Crystal; System; Method; Remark; Result
In-Ga-Zn oxide (amorphous, 3:2:1 metal atomic ratio); "O atom (of a hydroxyl; neighbours In at 2.26 Å (which has 6 O), In at 2.28 Å (7 O), In at 2.39 Å (6 O), In at 2.54 Å (6 O); H at 0.981 Å; 0.98 Å from the defect) at interstitial H (charge +1; as a hydroxyl; nearest metals In at 2.6 Å, In at 2.7 Å, In at 2.7 Å, Ga at 2.8 Å and In at 3.0 Å)"; DFT (r2SCAN); "not checked against measurements; a learned potential made the glass; without the cell's charged background, about 0.2 eV higher per unit of positive charge; with the core hole its sign may differ"; "initial-state chemical shift of the O 1s binding energy from its mean in the defect-free film 0.74 eV; O 1s binding energy shift without final-state effects, relative to the same atom in the absence of the defect 1.29 eV"
3C-SiC; Li_C center, q = +1, spin moment 2 μB, Li relaxed off-site into an interstitial-vacancy-like configuration, defect density 1e20 cm⁻³, without phonon-carrier scattering; PBEsol (partly with r2SCAN force constants) + T-matrix and Boltzmann transport; "the same calculation in r2SCAN missed its lab check on dopants that give free carriers; the defect's scattering is probably a little low; leaves out scattering by the defect's spin or reorientation; may not be converged in the phonon mesh; from a small supercell, whose images affect the defect strongly; rough, as an atom is too loosely held to be harmonic; sensitive to a small gap between the defect's levels"; "thermal conductivity (lattice part, 200 K) 78.3 W/m-K; thermal conductivity (lattice part, 400 K) 72.2 W/m-K; thermal conductivity (lattice part, 600 K) 60.7 W/m-K"
a Si dangling bond (backed by three N) with added O near the interface of Si3N4 on the polar faces of GaN; 1.0 Å into the amorphous Si3N4 from interface 2, the N face, (000-1), of GaN against Si3N4; TASK; "one site in one model; shallow levels aren't counted; a lower structure may be missing; the passivant also bonds to other atoms; its rebonding leaves an atom further out short of a bond"; "stable charge state q at EF = EV (GaN) 1 e; stable charge state at the CBM of GaN -1 e"
In-Ga-Zn oxide (amorphous, 5:1:6 metal atomic ratio); "O atom (bonded to 2 In and 2 Zn; 2.76 Å from the defect) at interstitial H (charge -1; as a hydroxyl; nearest metals Zn at 2.2 Å, Zn at 2.4 Å, In at 2.5 Å, Zn at 2.7 Å and In at 2.7 Å)"; LAK on r2SCAN geometries; "such values missed their lab check; a learned potential made the glass; it may ionize in a larger cell; metals trap two of the electrons, and in HSE06 such forms are almost never as stable as charge +1"; ¹⁷O quadrupole coupling constant (C_Q) 4.08 MHz